First-principles data

* TaB2(10-11) [P6/mmm] deposited on Ba5Sb4(201) [Cmce]: r²SCAN+rVV10 (remark: this method failed a lab check: work of separation) work of separation (WoS) 1.34 J m-2
* NbSe3(001) [P2_1/m] deposited on BaTiO3(11-20) [R3m]: r²SCAN+rVV10 (remark: this method failed a lab check: work of separation) work of separation (WoS) 0.68 J m-2
* Rh(001)/TiSi2(111) (C54 type) interface: r²SCAN+rVV10 (remark: this method failed its lab check) interfacial cleavage energy 5.06 J m-2, work of adhesion Wad (at most 2γ_metal) 5.06 J m-2, equilibrium wetting angle θeq 50 deg
* AgAuF4(100) [I4/mcm] deposited on Ta3N5(110) [Cmcm]: r²SCAN+rVV10 work of separation (WoS) 1.04 J m-2, shortest interatomic distance across the interface 1.96 Å, interface dipole potential step ΔV 1.20 eV
* Fm-3m NaI(100) on P42/mnm TiO2(100): r²SCAN+rVV10 work of separation (WoS) 0.45 J m-2, shortest interatomic distance across the interface 2.33 Å, interface dipole potential step ΔV -0.49 eV
* Ca(110) [Fm-3m] deposited on ScNi2(110) [Fd-3m]: r²SCAN+rVV10 work of separation (WoS) 2.31 J m-2, shortest interatomic distance across the interface 2.74 Å, work function of Ca minus that of ScNi2 -1.31 eV
* Tl(0001)/β-NaFeO2-type MgSiN2(100) interface: r²SCAN+rVV10 (remark: this method failed its lab check) interfacial cleavage energy 0.86 J m-2, work of adhesion Wad (at most 2γ_metal) 0.86 J m-2, equilibrium wetting angle θeq 33 deg
* CuZn(110)/rock salt-type NbC(001) interface: r²SCAN+rVV10 interfacial cleavage energy 1.92 J m-2, work of adhesion Wad (at most 2γ_metal) 1.92 J m-2, equilibrium wetting angle θeq 79 deg, metal–substrate distance 2.26 Å
* TiO2(101) [I4_1/amd] deposited on GeTe(110) [Fm-3m]: r²SCAN+rVV10 work of separation (WoS) 0.31 J m-2, shortest interatomic distance across the interface 2.69 Å, interface dipole potential step ΔV 0.34 eV
* Ta2O5(100) [C2/c] deposited on ScAl3N4(010) [Cm] [wurtzite (11-20)]: r²SCAN+rVV10 work of separation (WoS) 2.73 J m-2, shortest interatomic distance across the interface 1.86 Å, interface dipole potential step ΔV 2.05 eV
* Fm-3m NdS(100) on P42/nmc HfO2(001): r²SCAN+rVV10 (remark: this method failed a lab check: work of separation) work of separation (WoS) 0.90 J m-2
* HfN(100) [Fm-3m] deposited on GaSe(0001) [P-6m2]: r²SCAN+rVV10 (remark: this method failed a lab check: work of separation) work of separation (WoS) 1.10 J m-2
* CdS(100) [F-43m] deposited on MgSe(100) [Fm-3m]: r²SCAN+rVV10 work of separation (WoS) 0.41 J m-2, shortest interatomic distance across the interface 2.72 Å, interface dipole potential step ΔV 0.38 eV
* Y(0001)/rutile-type SnO2(100) interface: r²SCAN+rVV10 (remark: the interface didn't stay intact; this method failed its lab check) interfacial cleavage energy 6.03 J m-2, work of adhesion Wad (at most 2γ_metal) 2.42 J m-2, equilibrium wetting angle θeq 0 deg
* Sr(001)/Nb-ended 211 MAX-type Nb2AlC(0001) interface: r²SCAN+rVV10 interfacial cleavage energy 1.85 J m-2, work of adhesion Wad (at most 2γ_metal) 0.84 J m-2, equilibrium wetting angle θeq 0 deg, metal–substrate distance 2.96 Å
* Ag(001) on Al2O3(100) (β-gallia structure): r²SCAN+rVV10 (remark: this method failed a lab check: a work of adhesion's change between two substrates) interfacial cleavage energy 0.54 J m-2, work of adhesion Wad (at most 2γ_metal) 0.54 J m-2, equilibrium wetting angle θeq 126 deg [measured: Ag on Al2O3: work of adhesion 0.435 J/m² (polycrystal, solid metal, sintered at 700 C in H2)]